DFT results

When Ti2CuAg (P4/nmm, no. 129) is calculated with DFT (r2SCAN), the crystal density is 7.08 g/cm^3, the energy above the lowest-energy combination of other phases is 12 meV atom⁻¹, the cohesion energy is 4.12 eV/atom and the electronic density of states at the Fermi level N(EF) is 0.48 per eV per atom.